PbSe3 (P21/m); DEVSIM and ngspice, from AMSET on HSE06's bands (remark: with a gap too narrow to bar tunnelling); ring oscillator stage delay 4.3 ps; ring oscillator energy per stage per cycle 2.56 fJ